DFT results

Cs₂O (cesium monoxide) [R3̄m], (112̄0) surface plane, 6.4 Å thick film / DFT-HSE06 / computed band gap Eg: 1.43 eV [measured: bulk Cs2O (R-3m): band gap = 2.0 eV (approximate)]
NbTa₂C₃ [Immm], (001) surface plane, 18.9 Å thick film / DFT-PBEsol / specific surface energy: 3.69 J/m^2
Nb₂AlLaO₈ [Cm] / DFT-r2SCAN / ΔEf: -3.09 eV/atom
NbPt2Si3 [Pmc21] / optB88-vdW / DOS within ~0.4 eV of EF: 0.313 states/eV per atom
SnTiSi₂O₈ [Immm], Sb at the Si position (Sb_Si), on 1 of 6 sublattice sites / DFT-HSE06 (remark: doubtful) / total spin moment per cell: 0.000 Bohr magnetons / max. atomic spin moment ms: 0.004 Bohr magnetons
HfZrN2 [R-3m], (10-10) surface, 4.6 Å film / CHGNet 0.3.0 (machine-learned potential) / specific surface energy: 1.38 J/m^2
SrIn2P2 [P63/mmc], neutral In-on-Sr antisite, 30-atom cell / DFT-PBE / average outward displacement of the defect's nearest neighbors: -0.052 Å / maximum displacement of a host atom from its unrelaxed position: 0.053 Å
Hf2Zr3NbN6 [P2/m], C substituting for N (next to 1 Hf, 1 Nb and 4 Zr), 1 in 12 / DFT-PBEsol / substitution energy: 1.67 eV
rock-salt aluminum nitride, (110) surface plane, 5.7 Å thick film / DFT-PBEsol / conduction band minimum below the vacuum level: 3.88 eV [measured: AlN (phase not stated): electron affinity = 1.9 eV (clean surface, approximate)]
1T-titanium diselenide [P3̄m1], 2D slab, 3 layers thick / PBE+D3(BJ) / WF: 5.36 eV
FeNi [P6̄m2], (112̄0) surface plane, 7.4 Å thick film / DFT-PBEsol / DOS within ~0.2 eV of EF: 1.065 states/eV per atom / spin polarization around the Fermi energy: -68.46 % / max. atomic spin moment ms: 2.942 Bohr magnetons
Ta₂AsP [P6̄m2], (112̄0) surface plane, 6.6 Å thick film / DFT-PBEsol / WF: 4.48 eV
RuTiO₄ [Cmmm], (010) surface plane, 6.6 Å thick film / DFT-r2SCAN / max. atomic spin moment ms: 0.997 Bohr magnetons / DOS within ~0.2 eV of EF: 0.069 states/eV per atom / spin polarization around the Fermi energy: -92.83 %
Al₄CuTi [P4/nmm], vanadium at the Ti position, on 1 of 4 sublattice sites / MACE-MPA-0 (machine-learned potential) / substitution energy: 0.54 eV
SnZnSe2 [R3m], sheet, 3 layers / PBE+D3(BJ) / energy of cleavage: 0.42 J/m^2
AlCrMo [I4mm] / DFT-PBEsol (remark: without LO-TO splitting) / ω_max(Γ): 363 cm⁻¹
BiSb3SeS3Te2, sheet / HSEsol / computed band gap Eg: 1.46 eV
GaInN₂ [Cm], (010) surface plane, 10.1 Å thick film / HSE06@PBE / conduction band minimum below the vacuum level: 4.42 eV
GeBiSbTe₄, neutral Te vacancy defect (Vac_Te) (next to 3 Ge) in a sheet, 28 atoms per supercell, pure elements as reference / DFT-PBE (remark: doubtful: it includes the strain energy of another functional's geometry) / formation energy E_f: 1.82 eV
ZnCd₂S₃ [Cmc2₁], neutral Cd-on-Zn antisite defect (Cd_Zn), simulation box of 24 atoms / HSE06@PBE / computed maximum gap around the Fermi energy: 2.228 eV / computed E_LUMO − E_HOMO: 2.228 eV
MgO [Fm-3m], (110) surface, 6.0 Å film / LDA (VWN) (remark: doubtful: it includes the strain energy of another functional's geometry) / specific surface energy: 2.39 J/m^2 [measured: MgO (Fm-3m): mean surface energy = 1.04 J/m² (powder, heat of solution)]
PbC2O4 [P-1] / DFT-PBE (remark: doubtful: it includes the strain energy of another functional's geometry) / ΔEf: -1.25 eV/atom [measured: formation enthalpy = -851.4 kJ/mol, or -1.261 eV/atom (298 K)]
α-beryllium sulphate, neutral F at an interstitial site (Fᵢ), 30 atoms per supercell, pure elements as reference / DFT-PBEsol / formation energy E_f: 1.01 eV
SnGeSb₂Te₅ [Cm], neutral Sn vacancy defect (Vac_Sn), simulation box of 36 atoms / DFT-r2SCAN / average outward displacement of the defect's nearest neighbors: 0.012 Å / maximum displacement of a host atom from its unrelaxed position: 0.444 Å